Computed values

## NaSCN in Pmn21
r²SCAN results
dh: 2.4 pC/N
algebraically smallest principal piezoelectric strain constant under a polar-axis field: -1.1 pC/N
maximum shear piezoelectric coefficient: 13.3 pC/N
highest piezoelectric coupling k² for thickness-shear vibration: 5.1 %